Computed values

compound  case  method  remark  stable charge across the gap of Si0.5Ge0.5 [e]
interstitial O near the interface of SiO2 on Si0.5Ge0.5(001) strained to Si  Si0.5Ge0.5 side of interface 2, 0.8 Å in, coordinated by 2 Si when charged 0 and by 2 Si when charged -2  HSE06  one site in one model; shallow levels aren't counted; the defect moves or rebonds away from this site  0.00